Relaxed structures from a DFT study of an adlayer of atomic H on Ir(100)

They can include metastable forms and reference structures, such as a clean host or a free molecule. Learned potentials proposed many of the starting structures, and made any amorphous part.

A slab (H9Ir80), relaxed in rev-vdW-DF2 with the first 48 atoms held:
89
Lattice="10.9144 0 0 0 10.9144 0 0 0 22.5" pbc="T T F"
Ir 0 0 6
Ir 2.729 0 6
Ir 5.457 0 6
Ir 8.186 0 6
Ir 0 2.729 6
Ir 2.729 2.729 6
Ir 5.457 2.729 6
Ir 8.186 2.729 6
Ir 0 5.457 6
Ir 2.729 5.457 6
Ir 5.457 5.457 6
Ir 8.186 5.457 6
Ir 0 8.186 6
Ir 2.729 8.186 6
Ir 5.457 8.186 6
Ir 8.186 8.186 6
Ir 1.364 1.364 7.929
Ir 4.093 1.364 7.929
Ir 6.822 1.364 7.929
Ir 9.55 1.364 7.929
Ir 1.364 4.093 7.929
Ir 4.093 4.093 7.929
Ir 6.822 4.093 7.929
Ir 9.55 4.093 7.929
Ir 1.364 6.822 7.929
Ir 4.093 6.822 7.929
Ir 6.822 6.822 7.929
Ir 9.55 6.822 7.929
Ir 1.364 9.55 7.929
Ir 4.093 9.55 7.929
Ir 6.822 9.55 7.929
Ir 9.55 9.55 7.929
Ir 0 0 9.859
Ir 2.729 0 9.859
Ir 5.457 0 9.859
Ir 8.186 0 9.859
Ir 0 2.729 9.859
Ir 2.729 2.729 9.859
Ir 5.457 2.729 9.859
Ir 8.186 2.729 9.859
Ir 0 5.457 9.859
Ir 2.729 5.457 9.859
Ir 5.457 5.457 9.859
Ir 8.186 5.457 9.859
Ir 0 8.186 9.859
Ir 2.729 8.186 9.859
Ir 5.457 8.186 9.859
Ir 8.186 8.186 9.859
Ir 1.362 1.367 11.822
Ir 4.093 1.362 11.817
Ir 6.824 1.367 11.822
Ir 9.55 1.361 11.819
Ir 1.362 4.09 11.822
Ir 4.093 4.095 11.817
Ir 6.824 4.09 11.822
Ir 9.55 4.096 11.819
Ir 1.366 6.824 11.814
Ir 4.093 6.819 11.816
Ir 6.819 6.824 11.814
Ir 9.55 6.82 11.812
Ir 1.366 9.547 11.814
Ir 6.819 9.547 11.814
Ir 4.093 9.553 11.816
Ir 9.55 9.552 11.812
Ir 2.728 -0.001 13.661
Ir 5.458 -0.001 13.66
Ir 0.006 2.729 13.685
Ir 2.736 2.729 13.661
Ir 5.45 2.729 13.661
Ir 8.18 2.729 13.685
Ir 0.004 5.47 13.658
Ir 2.728 5.458 13.661
Ir 5.458 5.458 13.66
Ir 8.182 5.47 13.658
Ir -0.001 8.186 13.657
Ir 2.731 8.186 13.659
Ir 5.455 8.186 13.659
Ir 8.187 8.186 13.657
Ir 0.004 10.901 13.658
Ir 8.182 10.901 13.658
H 1.362 2.729 14.848
H 6.824 2.728 14.848
H 4.093 5.46 14.834
H 9.55 5.487 14.828
H 1.365 8.186 14.831
H 6.821 8.186 14.831
H 4.093 10.911 14.834
H 9.55 10.884 14.828
H 9.551 2.728 14.857

A slab (H9Ir80), relaxed in rev-vdW-DF2 with the first 48 atoms held:
89
Lattice="10.9144 0 0 0 10.9144 0 0 0 22.5" pbc="T T F"
Ir 0 0 6
Ir 2.729 0 6
Ir 5.457 0 6
Ir 8.186 0 6
Ir 0 2.729 6
Ir 2.729 2.729 6
Ir 5.457 2.729 6
Ir 8.186 2.729 6
Ir 0 5.457 6
Ir 2.729 5.457 6
Ir 5.457 5.457 6
Ir 8.186 5.457 6
Ir 0 8.186 6
Ir 2.729 8.186 6
Ir 5.457 8.186 6
Ir 8.186 8.186 6
Ir 1.364 1.364 7.929
Ir 4.093 1.364 7.929
Ir 6.822 1.364 7.929
Ir 9.55 1.364 7.929
Ir 1.364 4.093 7.929
Ir 4.093 4.093 7.929
Ir 6.822 4.093 7.929
Ir 9.55 4.093 7.929
Ir 1.364 6.822 7.929
Ir 4.093 6.822 7.929
Ir 6.822 6.822 7.929
Ir 9.55 6.822 7.929
Ir 1.364 9.55 7.929
Ir 4.093 9.55 7.929
Ir 6.822 9.55 7.929
Ir 9.55 9.55 7.929
Ir 0 0 9.859
Ir 2.729 0 9.859
Ir 5.457 0 9.859
Ir 8.186 0 9.859
Ir 0 2.729 9.859
Ir 2.729 2.729 9.859
Ir 5.457 2.729 9.859
Ir 8.186 2.729 9.859
Ir 0 5.457 9.859
Ir 2.729 5.457 9.859
Ir 5.457 5.457 9.859
Ir 8.186 5.457 9.859
Ir 0 8.186 9.859
Ir 2.729 8.186 9.859
Ir 5.457 8.186 9.859
Ir 8.186 8.186 9.859
Ir 1.364 1.367 11.837
Ir 4.094 1.367 11.837
Ir 6.822 1.363 11.829
Ir 9.55 1.363 11.829
Ir 1.364 4.092 11.809
Ir 4.093 4.092 11.809
Ir 6.824 4.093 11.802
Ir 9.548 4.093 11.802
Ir 1.364 6.819 11.812
Ir 4.093 6.819 11.812
Ir 6.823 6.825 11.804
Ir 9.549 6.825 11.804
Ir 1.365 9.549 11.831
Ir 4.093 9.549 11.831
Ir 6.822 9.55 11.831
Ir 9.55 9.55 11.831
Ir 8.186 2.754 13.638
Ir 8.186 5.458 13.624
Ir 2.729 8.165 13.642
Ir 8.186 8.161 13.639
Ir 8.186 0 13.7
Ir 2.729 2.747 13.66
Ir 5.471 2.745 13.657
Ir 10.901 2.745 13.657
Ir 2.729 5.468 13.652
Ir 5.471 5.46 13.683
Ir 10.9 5.46 13.683
Ir 5.459 8.169 13.659
Ir 10.913 8.169 13.659
Ir 0 10.912 13.695
Ir 2.729 10.908 13.699
Ir 5.457 10.912 13.695
H 2.729 4.103 14.834
H 5.49 4.108 14.853
H 10.882 4.108 14.853
H 5.47 6.809 14.858
H 10.902 6.809 14.858
H 1.362 10.909 14.874
H 4.096 10.909 14.874
H 6.821 10.913 14.874
H 9.55 10.913 14.874

A slab (H9Ir80), relaxed in rev-vdW-DF2 with the first 48 atoms held:
89
Lattice="10.9144 0 0 0 10.9144 0 0 0 22.5" pbc="T T F"
Ir 0 0 6
Ir 2.729 0 6
Ir 5.457 0 6
Ir 8.186 0 6
Ir 0 2.729 6
Ir 2.729 2.729 6
Ir 5.457 2.729 6
Ir 8.186 2.729 6
Ir 0 5.457 6
Ir 2.729 5.457 6
Ir 5.457 5.457 6
Ir 8.186 5.457 6
Ir 0 8.186 6
Ir 2.729 8.186 6
Ir 5.457 8.186 6
Ir 8.186 8.186 6
Ir 1.364 1.364 7.929
Ir 4.093 1.364 7.929
Ir 6.822 1.364 7.929
Ir 9.55 1.364 7.929
Ir 1.364 4.093 7.929
Ir 4.093 4.093 7.929
Ir 6.822 4.093 7.929
Ir 9.55 4.093 7.929
Ir 1.364 6.822 7.929
Ir 4.093 6.822 7.929
Ir 6.822 6.822 7.929
Ir 9.55 6.822 7.929
Ir 1.364 9.55 7.929
Ir 4.093 9.55 7.929
Ir 6.822 9.55 7.929
Ir 9.55 9.55 7.929
Ir 0 0 9.859
Ir 2.729 0 9.859
Ir 5.457 0 9.859
Ir 8.186 0 9.859
Ir 0 2.729 9.859
Ir 2.729 2.729 9.859
Ir 5.457 2.729 9.859
Ir 8.186 2.729 9.859
Ir 0 5.457 9.859
Ir 2.729 5.457 9.859
Ir 5.457 5.457 9.859
Ir 8.186 5.457 9.859
Ir 0 8.186 9.859
Ir 2.729 8.186 9.859
Ir 5.457 8.186 9.859
Ir 8.186 8.186 9.859
Ir 1.363 1.359 11.829
Ir 4.094 1.359 11.81
Ir 6.821 1.373 11.812
Ir 9.55 1.366 11.829
Ir 1.369 4.093 11.834
Ir 4.085 4.093 11.806
Ir 6.815 4.093 11.817
Ir 9.553 4.093 11.822
Ir 1.363 6.827 11.829
Ir 4.094 6.826 11.81
Ir 6.821 6.812 11.812
Ir 9.55 6.82 11.829
Ir 1.362 9.55 11.823
Ir 4.1 9.55 11.81
Ir 6.827 9.55 11.803
Ir 9.545 9.55 11.836
Ir 5.463 0.001 13.652
Ir 8.167 0.009 13.657
Ir 10.908 0.005 13.695
Ir 0.007 2.737 13.67
Ir 2.734 2.722 13.66
Ir 5.447 2.728 13.653
Ir 8.179 2.737 13.661
Ir 0.007 5.449 13.67
Ir 8.179 5.449 13.661
Ir 2.734 5.464 13.66
Ir 5.447 5.457 13.653
Ir 2.75 8.191 13.659
Ir 5.463 8.185 13.652
Ir 8.167 8.177 13.657
Ir 10.908 8.182 13.695
Ir 2.75 10.909 13.659
H 6.815 0.015 14.844
H 4.097 2.713 14.842
H 8.155 4.093 14.848
H 4.097 5.473 14.842
H 6.815 8.171 14.844
H 2.784 9.55 14.841
H 0 1.362 14.857
H 0 6.824 14.857
H 10.9 9.55 14.87

A slab (H9Ir80), relaxed in rev-vdW-DF2 with the first 48 atoms held:
89
Lattice="10.9144 0 0 0 10.9144 0 0 0 22.5" pbc="T T F"
Ir 0 0 6
Ir 2.729 0 6
Ir 5.457 0 6
Ir 8.186 0 6
Ir 0 2.729 6
Ir 2.729 2.729 6
Ir 5.457 2.729 6
Ir 8.186 2.729 6
Ir 0 5.457 6
Ir 2.729 5.457 6
Ir 5.457 5.457 6
Ir 8.186 5.457 6
Ir 0 8.186 6
Ir 2.729 8.186 6
Ir 5.457 8.186 6
Ir 8.186 8.186 6
Ir 1.364 1.364 7.929
Ir 4.093 1.364 7.929
Ir 6.822 1.364 7.929
Ir 9.55 1.364 7.929
Ir 1.364 4.093 7.929
Ir 4.093 4.093 7.929
Ir 6.822 4.093 7.929
Ir 9.55 4.093 7.929
Ir 1.364 6.822 7.929
Ir 4.093 6.822 7.929
Ir 6.822 6.822 7.929
Ir 9.55 6.822 7.929
Ir 1.364 9.55 7.929
Ir 4.093 9.55 7.929
Ir 6.822 9.55 7.929
Ir 9.55 9.55 7.929
Ir 0 0 9.859
Ir 2.729 0 9.859
Ir 5.457 0 9.859
Ir 8.186 0 9.859
Ir 0 2.729 9.859
Ir 2.729 2.729 9.859
Ir 5.457 2.729 9.859
Ir 8.186 2.729 9.859
Ir 0 5.457 9.859
Ir 2.729 5.457 9.859
Ir 5.457 5.457 9.859
Ir 8.186 5.457 9.859
Ir 0 8.186 9.859
Ir 2.729 8.186 9.859
Ir 5.457 8.186 9.859
Ir 8.186 8.186 9.859
Ir 1.365 1.364 11.837
Ir 4.093 1.364 11.823
Ir 6.823 1.363 11.796
Ir 9.55 1.363 11.816
Ir 1.365 4.093 11.829
Ir 4.098 4.093 11.833
Ir 6.819 4.092 11.802
Ir 9.546 4.093 11.816
Ir 1.364 6.822 11.837
Ir 4.097 6.821 11.832
Ir 6.823 6.822 11.803
Ir 9.544 6.822 11.825
Ir 1.365 9.55 11.829
Ir 4.093 9.55 11.825
Ir 6.819 9.551 11.793
Ir 9.551 9.551 11.808
Ir 5.483 0 13.632
Ir 8.175 0 13.628
Ir 2.74 0.001 13.695
Ir 10.888 0.004 13.665
Ir 2.735 2.727 13.694
Ir 5.477 2.714 13.655
Ir 8.183 2.714 13.652
Ir 10.892 2.724 13.665
Ir 2.734 5.458 13.695
Ir 5.475 5.457 13.655
Ir 8.185 5.457 13.653
Ir 10.894 5.461 13.666
Ir 2.735 8.185 13.694
Ir 5.477 8.2 13.655
Ir 8.182 8.2 13.653
Ir 10.892 8.183 13.665
H 6.829 2.697 14.841
H 10.869 4.091 14.835
H 6.828 5.455 14.84
H 6.828 8.223 14.842
H 10.864 9.552 14.835
H 2.75 1.363 14.872
H 2.745 4.091 14.869
H 2.746 6.823 14.872
H 2.75 9.551 14.869

A slab (H12Ir80), relaxed in rev-vdW-DF2 with the first 48 atoms held:
92
Lattice="10.9144 0 0 0 10.9144 0 0 0 22.5" pbc="T T F"
Ir 0 0 6
Ir 2.729 0 6
Ir 5.457 0 6
Ir 8.186 0 6
Ir 0 2.729 6
Ir 2.729 2.729 6
Ir 5.457 2.729 6
Ir 8.186 2.729 6
Ir 0 5.457 6
Ir 2.729 5.457 6
Ir 5.457 5.457 6
Ir 8.186 5.457 6
Ir 0 8.186 6
Ir 2.729 8.186 6
Ir 5.457 8.186 6
Ir 8.186 8.186 6
Ir 1.364 1.364 7.929
Ir 4.093 1.364 7.929
Ir 6.822 1.364 7.929
Ir 9.55 1.364 7.929
Ir 1.364 4.093 7.929
Ir 4.093 4.093 7.929
Ir 6.822 4.093 7.929
Ir 9.55 4.093 7.929
Ir 1.364 6.822 7.929
Ir 4.093 6.822 7.929
Ir 6.822 6.822 7.929
Ir 9.55 6.822 7.929
Ir 1.364 9.55 7.929
Ir 4.093 9.55 7.929
Ir 6.822 9.55 7.929
Ir 9.55 9.55 7.929
Ir 0 0 9.859
Ir 2.729 0 9.859
Ir 5.457 0 9.859
Ir 8.186 0 9.859
Ir 0 2.729 9.859
Ir 2.729 2.729 9.859
Ir 5.457 2.729 9.859
Ir 8.186 2.729 9.859
Ir 0 5.457 9.859
Ir 2.729 5.457 9.859
Ir 5.457 5.457 9.859
Ir 8.186 5.457 9.859
Ir 0 8.186 9.859
Ir 2.729 8.186 9.859
Ir 5.457 8.186 9.859
Ir 8.186 8.186 9.859
Ir 1.364 1.364 11.836
Ir 4.097 1.364 11.821
Ir 6.822 1.364 11.793
Ir 9.546 1.364 11.821
Ir 1.364 4.093 11.836
Ir 4.097 4.093 11.821
Ir 6.822 4.093 11.793
Ir 9.546 4.093 11.821
Ir 1.364 6.822 11.836
Ir 4.097 6.822 11.821
Ir 6.822 6.822 11.793
Ir 9.546 6.822 11.821
Ir 1.364 9.55 11.836
Ir 4.097 9.55 11.821
Ir 6.822 9.55 11.793
Ir 9.546 9.55 11.821
Ir 5.471 0 13.648
Ir 8.172 0 13.648
Ir 5.471 2.729 13.648
Ir 8.172 2.729 13.648
Ir 5.471 5.457 13.648
Ir 8.172 5.457 13.648
Ir 5.471 8.186 13.648
Ir 8.172 8.186 13.648
Ir 2.747 0 13.69
Ir 10.897 0 13.69
Ir 2.747 2.729 13.69
Ir 10.897 2.729 13.69
Ir 2.746 5.457 13.69
Ir 10.897 5.457 13.69
Ir 2.747 8.186 13.69
Ir 10.897 8.186 13.69
H 6.822 0 14.838
H 6.822 2.729 14.838
H 6.822 5.457 14.838
H 6.822 8.186 14.838
H 2.767 1.364 14.866
H 10.876 1.364 14.866
H 2.767 4.093 14.866
H 10.878 4.093 14.866
H 2.767 6.822 14.866
H 10.876 6.821 14.865
H 2.768 9.55 14.865
H 10.878 9.55 14.866

A slab (H12Ir80), relaxed in rev-vdW-DF2 with the first 48 atoms held:
92
Lattice="10.9144 0 0 0 10.9144 0 0 0 22.5" pbc="T T F"
Ir 0 0 6
Ir 2.729 0 6
Ir 5.457 0 6
Ir 8.186 0 6
Ir 0 2.729 6
Ir 2.729 2.729 6
Ir 5.457 2.729 6
Ir 8.186 2.729 6
Ir 0 5.457 6
Ir 2.729 5.457 6
Ir 5.457 5.457 6
Ir 8.186 5.457 6
Ir 0 8.186 6
Ir 2.729 8.186 6
Ir 5.457 8.186 6
Ir 8.186 8.186 6
Ir 1.364 1.364 7.929
Ir 4.093 1.364 7.929
Ir 6.822 1.364 7.929
Ir 9.55 1.364 7.929
Ir 1.364 4.093 7.929
Ir 4.093 4.093 7.929
Ir 6.822 4.093 7.929
Ir 9.55 4.093 7.929
Ir 1.364 6.822 7.929
Ir 4.093 6.822 7.929
Ir 6.822 6.822 7.929
Ir 9.55 6.822 7.929
Ir 1.364 9.55 7.929
Ir 4.093 9.55 7.929
Ir 6.822 9.55 7.929
Ir 9.55 9.55 7.929
Ir 0 0 9.859
Ir 2.729 0 9.859
Ir 5.457 0 9.859
Ir 8.186 0 9.859
Ir 0 2.729 9.859
Ir 2.729 2.729 9.859
Ir 5.457 2.729 9.859
Ir 8.186 2.729 9.859
Ir 0 5.457 9.859
Ir 2.729 5.457 9.859
Ir 5.457 5.457 9.859
Ir 8.186 5.457 9.859
Ir 0 8.186 9.859
Ir 2.729 8.186 9.859
Ir 5.457 8.186 9.859
Ir 8.186 8.186 9.859
Ir 1.363 1.363 11.804
Ir 4.09 1.367 11.81
Ir 6.824 1.365 11.803
Ir 9.552 1.365 11.809
Ir 1.362 4.092 11.816
Ir 4.09 4.087 11.817
Ir 6.825 4.09 11.816
Ir 9.552 4.089 11.816
Ir 1.366 6.82 11.825
Ir 4.095 6.821 11.826
Ir 6.819 6.82 11.828
Ir 9.548 6.822 11.824
Ir 1.365 9.553 11.81
Ir 4.095 9.553 11.819
Ir 6.82 9.554 11.815
Ir 9.548 9.552 11.818
Ir 5.457 2.715 13.63
Ir 2.737 0.012 13.654
Ir 5.452 0.026 13.657
Ir 8.187 0.014 13.655
Ir 10.909 0.001 13.651
Ir 2.743 2.715 13.653
Ir 8.174 2.717 13.654
Ir 10.913 2.717 13.678
Ir 2.731 5.445 13.684
Ir 5.458 5.433 13.686
Ir 8.182 5.445 13.684
Ir 0.001 5.456 13.681
Ir 2.731 8.198 13.683
Ir 5.455 8.199 13.684
Ir 8.186 8.198 13.684
Ir 10.913 8.198 13.682
H 1.366 0.011 14.817
H 6.82 0.035 14.825
H 1.359 2.706 14.835
H 9.555 2.699 14.839
H 1.366 5.445 14.856
H 4.094 5.425 14.861
H 6.821 5.425 14.862
H 9.548 5.446 14.854
H 1.365 8.205 14.853
H 4.093 8.21 14.861
H 6.821 8.209 14.858
H 9.549 8.214 14.857

A slab (H12Ir80), relaxed in rev-vdW-DF2 with the first 48 atoms held:
92
Lattice="10.9144 0 0 0 10.9144 0 0 0 22.5" pbc="T T F"
Ir 0 0 6
Ir 2.729 0 6
Ir 5.457 0 6
Ir 8.186 0 6
Ir 0 2.729 6
Ir 2.729 2.729 6
Ir 5.457 2.729 6
Ir 8.186 2.729 6
Ir 0 5.457 6
Ir 2.729 5.457 6
Ir 5.457 5.457 6
Ir 8.186 5.457 6
Ir 0 8.186 6
Ir 2.729 8.186 6
Ir 5.457 8.186 6
Ir 8.186 8.186 6
Ir 1.364 1.364 7.929
Ir 4.093 1.364 7.929
Ir 6.822 1.364 7.929
Ir 9.55 1.364 7.929
Ir 1.364 4.093 7.929
Ir 4.093 4.093 7.929
Ir 6.822 4.093 7.929
Ir 9.55 4.093 7.929
Ir 1.364 6.822 7.929
Ir 4.093 6.822 7.929
Ir 6.822 6.822 7.929
Ir 9.55 6.822 7.929
Ir 1.364 9.55 7.929
Ir 4.093 9.55 7.929
Ir 6.822 9.55 7.929
Ir 9.55 9.55 7.929
Ir 0 0 9.859
Ir 2.729 0 9.859
Ir 5.457 0 9.859
Ir 8.186 0 9.859
Ir 0 2.729 9.859
Ir 2.729 2.729 9.859
Ir 5.457 2.729 9.859
Ir 8.186 2.729 9.859
Ir 0 5.457 9.859
Ir 2.729 5.457 9.859
Ir 5.457 5.457 9.859
Ir 8.186 5.457 9.859
Ir 0 8.186 9.859
Ir 2.729 8.186 9.859
Ir 5.457 8.186 9.859
Ir 8.186 8.186 9.859
Ir 1.364 1.366 11.818
Ir 4.093 1.363 11.813
Ir 6.822 1.367 11.818
Ir 9.55 1.363 11.813
Ir 1.364 4.091 11.818
Ir 4.093 4.094 11.813
Ir 6.822 4.091 11.818
Ir 9.55 4.094 11.813
Ir 1.365 6.824 11.818
Ir 4.093 6.821 11.813
Ir 6.822 6.824 11.818
Ir 9.55 6.82 11.813
Ir 1.365 9.548 11.818
Ir 6.822 9.548 11.818
Ir 4.093 9.552 11.813
Ir 9.55 9.551 11.813
Ir 0.006 0 13.654
Ir 2.723 0.001 13.655
Ir 5.463 0.001 13.654
Ir 8.181 0 13.654
Ir 0.003 2.729 13.682
Ir 2.726 2.729 13.682
Ir 5.46 2.729 13.682
Ir 8.183 2.729 13.682
Ir 0.006 5.457 13.654
Ir 2.723 5.458 13.654
Ir 5.463 5.458 13.654
Ir 8.181 5.457 13.654
Ir 0.003 8.186 13.682
Ir 2.726 8.186 13.682
Ir 5.46 8.186 13.682
Ir 8.183 8.186 13.682
H 4.093 0.002 14.821
H 9.55 0.002 14.821
H 4.093 5.459 14.821
H 9.55 5.46 14.821
H 1.363 2.729 14.86
H 4.092 2.728 14.853
H 6.823 2.729 14.86
H 9.551 2.728 14.854
H 1.364 8.186 14.86
H 4.095 8.185 14.854
H 6.821 8.186 14.86
H 9.55 8.185 14.854

A slab (H12Ir80), relaxed in rev-vdW-DF2 with the first 48 atoms held:
92
Lattice="10.9144 0 0 0 10.9144 0 0 0 22.5" pbc="T T F"
Ir 0 0 6
Ir 2.729 0 6
Ir 5.457 0 6
Ir 8.186 0 6
Ir 0 2.729 6
Ir 2.729 2.729 6
Ir 5.457 2.729 6
Ir 8.186 2.729 6
Ir 0 5.457 6
Ir 2.729 5.457 6
Ir 5.457 5.457 6
Ir 8.186 5.457 6
Ir 0 8.186 6
Ir 2.729 8.186 6
Ir 5.457 8.186 6
Ir 8.186 8.186 6
Ir 1.364 1.364 7.929
Ir 4.093 1.364 7.929
Ir 6.822 1.364 7.929
Ir 9.55 1.364 7.929
Ir 1.364 4.093 7.929
Ir 4.093 4.093 7.929
Ir 6.822 4.093 7.929
Ir 9.55 4.093 7.929
Ir 1.364 6.822 7.929
Ir 4.093 6.822 7.929
Ir 6.822 6.822 7.929
Ir 9.55 6.822 7.929
Ir 1.364 9.55 7.929
Ir 4.093 9.55 7.929
Ir 6.822 9.55 7.929
Ir 9.55 9.55 7.929
Ir 0 0 9.859
Ir 2.729 0 9.859
Ir 5.457 0 9.859
Ir 8.186 0 9.859
Ir 0 2.729 9.859
Ir 2.729 2.729 9.859
Ir 5.457 2.729 9.859
Ir 8.186 2.729 9.859
Ir 0 5.457 9.859
Ir 2.729 5.457 9.859
Ir 5.457 5.457 9.859
Ir 8.186 5.457 9.859
Ir 0 8.186 9.859
Ir 2.729 8.186 9.859
Ir 5.457 8.186 9.859
Ir 8.186 8.186 9.859
Ir 1.364 1.363 11.812
Ir 4.093 1.366 11.819
Ir 6.822 1.363 11.812
Ir 9.55 1.366 11.819
Ir 1.364 4.092 11.819
Ir 4.093 4.094 11.812
Ir 6.822 4.092 11.819
Ir 9.55 4.094 11.812
Ir 1.364 6.823 11.819
Ir 4.093 6.821 11.812
Ir 6.822 6.823 11.819
Ir 9.55 6.821 11.812
Ir 4.093 9.549 11.819
Ir 9.55 9.549 11.819
Ir 1.364 9.551 11.812
Ir 6.822 9.551 11.812
Ir 2.736 0 13.654
Ir 5.45 0 13.654
Ir 8.193 0 13.654
Ir 10.908 0 13.654
Ir 0 2.729 13.682
Ir 2.729 2.729 13.682
Ir 5.457 2.729 13.682
Ir 8.186 2.729 13.682
Ir 0.007 5.457 13.654
Ir 2.722 5.457 13.654
Ir 5.464 5.457 13.654
Ir 8.179 5.457 13.654
Ir 0 8.186 13.682
Ir 2.729 8.186 13.682
Ir 5.457 8.186 13.682
Ir 8.186 8.186 13.682
H 1.364 0 14.819
H 6.821 0 14.819
H 4.093 5.457 14.819
H 9.55 5.457 14.819
H 1.364 2.733 14.857
H 4.093 2.724 14.857
H 6.821 2.733 14.857
H 9.55 2.724 14.857
H 1.364 8.181 14.857
H 4.093 8.19 14.857
H 6.821 8.181 14.857
H 9.55 8.19 14.857

A slab (H16Ir80), relaxed in rev-vdW-DF2 with the first 48 atoms held:
96
Lattice="10.9144 0 0 0 10.9144 0 0 0 22.5" pbc="T T F"
Ir 0 0 6
Ir 2.729 0 6
Ir 5.457 0 6
Ir 8.186 0 6
Ir 0 2.729 6
Ir 2.729 2.729 6
Ir 5.457 2.729 6
Ir 8.186 2.729 6
Ir 0 5.457 6
Ir 2.729 5.457 6
Ir 5.457 5.457 6
Ir 8.186 5.457 6
Ir 0 8.186 6
Ir 2.729 8.186 6
Ir 5.457 8.186 6
Ir 8.186 8.186 6
Ir 1.364 1.364 7.929
Ir 4.093 1.364 7.929
Ir 6.822 1.364 7.929
Ir 9.55 1.364 7.929
Ir 1.364 4.093 7.929
Ir 4.093 4.093 7.929
Ir 6.822 4.093 7.929
Ir 9.55 4.093 7.929
Ir 1.364 6.822 7.929
Ir 4.093 6.822 7.929
Ir 6.822 6.822 7.929
Ir 9.55 6.822 7.929
Ir 1.364 9.55 7.929
Ir 4.093 9.55 7.929
Ir 6.822 9.55 7.929
Ir 9.55 9.55 7.929
Ir 0 0 9.859
Ir 2.729 0 9.859
Ir 5.457 0 9.859
Ir 8.186 0 9.859
Ir 0 2.729 9.859
Ir 2.729 2.729 9.859
Ir 5.457 2.729 9.859
Ir 8.186 2.729 9.859
Ir 0 5.457 9.859
Ir 2.729 5.457 9.859
Ir 5.457 5.457 9.859
Ir 8.186 5.457 9.859
Ir 0 8.186 9.859
Ir 2.729 8.186 9.859
Ir 5.457 8.186 9.859
Ir 8.186 8.186 9.859
Ir 1.364 1.364 11.812
Ir 4.093 1.364 11.812
Ir 6.822 1.365 11.812
Ir 9.55 1.364 11.812
Ir 1.364 4.093 11.812
Ir 4.093 4.093 11.812
Ir 6.821 4.093 11.812
Ir 9.55 4.093 11.812
Ir 1.364 6.822 11.812
Ir 4.093 6.822 11.812
Ir 6.822 6.822 11.812
Ir 9.55 6.821 11.812
Ir 1.364 9.55 11.812
Ir 4.093 9.55 11.812
Ir 6.821 9.55 11.812
Ir 9.55 9.55 11.812
Ir 0 0 13.675
Ir 2.729 0 13.675
Ir 5.457 0 13.676
Ir 8.186 0 13.675
Ir 0 2.729 13.675
Ir 2.729 2.728 13.675
Ir 5.457 2.729 13.675
Ir 8.186 2.729 13.675
Ir 0 5.457 13.675
Ir 2.729 5.457 13.675
Ir 5.457 5.457 13.675
Ir 8.186 5.457 13.675
Ir 0 8.186 13.675
Ir 2.729 8.186 13.675
Ir 5.457 8.186 13.675
Ir 8.186 8.186 13.675
H 1.363 0.001 14.849
H 4.095 -0.001 14.849
H 6.821 -0.001 14.85
H 9.551 0 14.849
H 1.364 2.727 14.849
H 4.093 2.729 14.849
H 6.821 2.73 14.849
H 9.55 2.729 14.849
H 1.364 5.457 14.849
H 4.093 5.457 14.849
H 6.822 5.457 14.849
H 9.55 5.457 14.849
H 1.364 8.187 14.849
H 4.093 8.187 14.849
H 6.821 8.185 14.849
H 9.551 8.185 14.849

A slab (H16Ir80), relaxed in rev-vdW-DF2 with the first 48 atoms held:
96
Lattice="10.9144 0 0 0 10.9144 0 0 0 22.5" pbc="T T F"
Ir 0 0 6
Ir 2.729 0 6
Ir 5.457 0 6
Ir 8.186 0 6
Ir 0 2.729 6
Ir 2.729 2.729 6
Ir 5.457 2.729 6
Ir 8.186 2.729 6
Ir 0 5.457 6
Ir 2.729 5.457 6
Ir 5.457 5.457 6
Ir 8.186 5.457 6
Ir 0 8.186 6
Ir 2.729 8.186 6
Ir 5.457 8.186 6
Ir 8.186 8.186 6
Ir 1.364 1.364 7.929
Ir 4.093 1.364 7.929
Ir 6.822 1.364 7.929
Ir 9.55 1.364 7.929
Ir 1.364 4.093 7.929
Ir 4.093 4.093 7.929
Ir 6.822 4.093 7.929
Ir 9.55 4.093 7.929
Ir 1.364 6.822 7.929
Ir 4.093 6.822 7.929
Ir 6.822 6.822 7.929
Ir 9.55 6.822 7.929
Ir 1.364 9.55 7.929
Ir 4.093 9.55 7.929
Ir 6.822 9.55 7.929
Ir 9.55 9.55 7.929
Ir 0 0 9.859
Ir 2.729 0 9.859
Ir 5.457 0 9.859
Ir 8.186 0 9.859
Ir 0 2.729 9.859
Ir 2.729 2.729 9.859
Ir 5.457 2.729 9.859
Ir 8.186 2.729 9.859
Ir 0 5.457 9.859
Ir 2.729 5.457 9.859
Ir 5.457 5.457 9.859
Ir 8.186 5.457 9.859
Ir 0 8.186 9.859
Ir 2.729 8.186 9.859
Ir 5.457 8.186 9.859
Ir 8.186 8.186 9.859
Ir 1.362 1.368 11.814
Ir 4.093 1.365 11.812
Ir 6.825 1.364 11.814
Ir 9.549 1.367 11.815
Ir 1.365 4.096 11.808
Ir 4.09 4.09 11.806
Ir 6.816 4.092 11.808
Ir 9.549 4.097 11.815
Ir 1.369 6.822 11.806
Ir 4.093 6.823 11.808
Ir 6.821 6.819 11.817
Ir 9.552 6.824 11.815
Ir 6.827 9.543 11.82
Ir 9.55 9.549 11.815
Ir 1.368 9.554 11.808
Ir 4.094 9.552 11.809
Ir 10.913 5.463 13.649
Ir 0.003 0.005 13.673
Ir 2.729 0.002 13.674
Ir 5.458 0.001 13.674
Ir 8.187 0.002 13.676
Ir 2.727 2.73 13.674
Ir 5.455 2.727 13.673
Ir 8.186 2.736 13.676
Ir 10.911 2.742 13.677
Ir 8.197 5.439 13.685
Ir 2.725 5.457 13.671
Ir 5.446 5.454 13.667
Ir 0.019 8.187 13.672
Ir 2.732 8.188 13.671
Ir 5.45 8.185 13.674
Ir 8.198 8.193 13.742
H 1.365 0.007 14.849
H 4.092 0.003 14.847
H 6.819 0.019 14.849
H 9.556 0.031 14.848
H 1.362 2.744 14.849
H 4.091 2.73 14.847
H 6.818 2.722 14.848
H 6.797 5.332 14.824
H 1.371 5.468 14.834
H 8.362 6.753 14.832
H 9.55 2.75 14.854
H 4.092 5.459 14.851
H 1.371 8.183 14.853
H 4.092 8.184 14.851
H 6.789 8.302 14.858
H 9.605 8.39 14.851
